Simulation summary

At the PBEsol on rescaled r2SCAN geometries level, nitrogen trapped by the carbon vacancy in orthorhombic Mo2C (molybdenum hemicarbide) [Pbcn] (N coordinated by 6 Mo) (remark: not checked against measurements; the lowest interstitial has a host atom off its site, which may take a high barrier to reach; in the undisturbed crystal it would dissolve less, bind to vacancies more strongly and perhaps move faster) shows a binding energy of interstitial nitrogen to the vacancy excluding ZPE (positive for attraction) of 2.06 eV and a N–vacancy binding energy (relative to interstitial N, positive for attraction, with r2SCAN ZPE correction) of 2.06 eV.
According to r2SCAN+rVV10 on rescaled r2SCAN geometries, N trapped at a vacancy of P in MoP [P-6m2] (N next to 6 Mo) (remark: not checked against measurements) has a binding energy of interstitial nitrogen to the vacancy excluding ZPE (positive for attraction) of 3.71 eV and a N–vacancy binding energy (relative to interstitial N, positive for attraction, with r2SCAN ZPE correction) of 3.79 eV.